compound; symmetry; method; remark; ω_max(Γ) [1/cm]
TiSiO4; I-4; PBEsol; without LO-TO splitting; 1071